DFT results

intermetallic Pt$_5$Ni [#65], (010) surface, film 17.4 angstroms in thickness / optB86b-vdW (remark: doubtful: it includes the strain energy of another functional's geometry) / specific surface energy: 2.2 J m⁻²
Ti3Al [P63/mmc], (10-10) surface, 9.9 Å film / LAK (remark: doubtful: it includes the strain energy of another functional's geometry) / specific surface energy: 2.2 J m⁻²
CoNi3Cu2 [P3m1], (11-20) surface, 6.2 Å film / PET-OMat-S (machine-learned potential) / specific surface energy: 2.2 J m⁻²
NbAsO$_5$ [#85], (100) surface, film 6.6 angstroms in thickness / MS0 (remark: doubtful: it includes the strain energy of another functional's geometry) / specific surface energy: 0.9 J m⁻²
Cs4PtO4 [I4/m], (001) surface, 8.8 Å film / SevenNet-l3i5 (machine-learned potential) / specific surface energy: 0.2 J m⁻²
CaZnP (calcium zinc phosphide) [#12], (001) surface, film 18.8 angstroms in thickness / HSE06 / specific surface energy: 0.5 J m⁻²
intermetallic Co$_2$NiCu$_2$ [#166], (10$\bar{1}$1) surface, film 4.3 angstroms in thickness / EAM (force field) / specific surface energy: 2.0 J m⁻²
intermetallic SrRhZn [#62], (110) surface, film 7.7 angstroms in thickness / r2SCAN+D3(BJ)-ATM / specific surface energy: 1.1 J m⁻²